Simulation summary

When CrO(PO4) (Pnma) is calculated with r2SCAN+U, the rms displacement at 298 K (O, a) is 0.120 Å, the rms displacement at 298 K (O, b) is 0.107 Å and the rms displacement at 298 K (O, c) is 0.107 Å.
When Ba2ZnB6O12 (P-1) is calculated with r2SCAN meta-GGA, the rms displacement at 298 K (Ba, a) is 0.093 Å, the rms displacement at 298 K (Ba, b) is 0.094 Å, the rms displacement at 298 K (Ba, c) is 0.117 Å, the rms displacement at 298 K (Zn, a) is 0.091 Å, the rms displacement at 298 K (Zn, b) is 0.089 Å and the rms displacement at 298 K (Zn, c) is 0.125 Å.
When Ag2 O12 Sr1 V4 (No. 125) is calculated with r2SCAN meta-GGA, the rms displacement at 298 K (Ag, c) is 0.119 Å, the rms displacement at 298 K (Ag, perpendicular to c) is 0.130 Å, the rms displacement at 298 K (Sr, c) is 0.099 Å, the rms displacement at 298 K (Sr, perpendicular to c) is 0.091 Å, the rms displacement at 298 K (V, c) is 0.094 Å and the rms displacement at 298 K (V, perpendicular to c) is 0.091 Å.
When α-ZnP2O6 (C2/c) is calculated with r2SCAN meta-GGA, the rms displacement at 298 K (Zn, a) is 0.082 Å, the rms displacement at 298 K (Zn, b) is 0.090 Å, the rms displacement at 298 K (Zn, c) is 0.087 Å, the rms displacement at 298 K (P, a) is 0.070 Å, the rms displacement at 298 K (P, b) is 0.077 Å and the rms displacement at 298 K (P, c) is 0.065 Å.
We ran r2SCAN+U on As2 Ba1 Ni2 O8 (No. 148) and found that its rms displacement at 298 K (O, c) is 0.099 Å and its rms displacement at 298 K (O, perpendicular to c) is 0.085 Å.
When LiCl·H2O (Cmcm) is calculated with r2SCAN meta-GGA, the rms displacement at 298 K (Li, a) is 0.216 Å, the rms displacement at 298 K (Li, b) is 0.173 Å, the rms displacement at 298 K (Li, c) is 0.169 Å, the rms displacement at 298 K (O, a) is 0.133 Å, the rms displacement at 298 K (O, b) is 0.133 Å and the rms displacement at 298 K (O, c) is 0.126 Å.
We ran r2SCAN meta-GGA on Ba2 O2 Se2 Sn1 (No. 139) and found that its rms displacement at 298 K (Se, c) is 0.084 Å and its rms displacement at 298 K (Se, perpendicular to c) is 0.096 Å.
We ran r2SCAN meta-GGA on Ca2 O8 Sn3 (No. 12) and found that its rms displacement at 298 K (O, a) is 0.080 Å, its rms displacement at 298 K (O, b) is 0.078 Å and its rms displacement at 298 K (O, c) is 0.080 Å.